Simulation summary

## magnesium antimonide (Mg3Sb2) (#164), Ag_Mg center (6-fold site), -1.5% biaxial strain in the (0001) plane, 1/27 doping
HSE06 hybrid DFT results
remark: doubtful
cell spin magnetic moment: 1 Bohr magnetons

## AlBN2 (#26), Hg_Al center, 25% Hg substitution
DFT (PBEsol) results
remark: doubtful: the moment doesn't fit the electron count, so bands are partly filled on this k-mesh
cell spin magnetic moment: 0.787 Bohr magnetons
largest single-site spin moment (m_max): 0.148 Bohr magnetons

## ZrTi3O8 (Cm), neutral O vacancy (site 2 of 8), 36-atom cell
DFT (PBEsol) results
remark: doubtful
cell spin magnetic moment: 0.241 Bohr magnetons
largest single-site spin moment (m_max): 0.065 Bohr magnetons

## InAlSb2 (P3m1), neutral Al-on-Sb antisite (next to 1 Al and 3 In), 36-atom cell
r2SCAN meta-GGA results
remark: doubtful
cell spin magnetic moment: 0.248 Bohr magnetons
largest single-site spin moment (m_max): 0.016 Bohr magnetons